formula & case & theory & remark & relative stacking energy (AbbA BccB set to zero) [meV per unit cell] & interlayer distance between facing atomic planes [angstrom] \\
\hline
a parallel bilayer of InSe midway between AbbA BccB and AbbA CaaC stacking & sites lettered from the bottom, anions in capitals & rev-vdW-DF2 & not checked against measurements; sensitive to the choice of valence shells & 19.81 & 3.151 \\